First-principles data

compound & symmetry & theory & remark & highest optical phonon frequency at Γ [cm-1] \\
\hline
Ca2WO5 & C2 & DFT (PBEsol) & without LO-TO splitting & 815 \\
ScZrZn2 & Cmcm & PET-OMAD-S (machine-learned potential) & without LO-TO splitting & 252 \\
MgMn2O8 & P-3m1 & rVV10 & without LO-TO splitting & 981 \\
RbNbS3 & Cmc21 & SevenNet-0 (machine-learned potential) & without LO-TO splitting & 476 \\
Zr4CrZn3 & P4/mmm & DFT (PBEsol) & without LO-TO splitting & 223 \\
Pd2AuCuSn4 & P-3m1 & PET-MAD-S 1.6 (machine-learned potential) & without LO-TO splitting & 217 \\
Zr2VTe4 & C2/m & PET-OMat-S (machine-learned potential) & without LO-TO splitting & 213 \\
Hg2Zn2STe3 & Cm & DFT (PBEsol) & without LO-TO splitting & 270 \\
MnCu2Ga & Fm-3m & SevenNet-0 (machine-learned potential) & without LO-TO splitting & 183 \\
ZrPbO4 & I41/a & DFT (PBEsol) & without LO-TO splitting & 640 \\
Ru3RhCo3 & R3m & DFT (PBEsol) & without LO-TO splitting & 273 \\
PtNi2Cu3 & P3m1 & DFT (r2SCAN) & doubtful; without LO-TO splitting & 276 \\
AgCu2Al4 & R-3m & DFT (PBEsol) & without LO-TO splitting & 320 \\
Ca2AlF8 & C2/m & PET-MAD-S 1.6 (machine-learned potential) & without LO-TO splitting & 641 \\
ScPd7Ge2 & I4/mmm & SevenNet-l3i5 (machine-learned potential) & without LO-TO splitting & 228 \\
MgCd2ZnSe4 & P3m1 & SevenNet-l3i5 (machine-learned potential) & without LO-TO splitting & 270 \\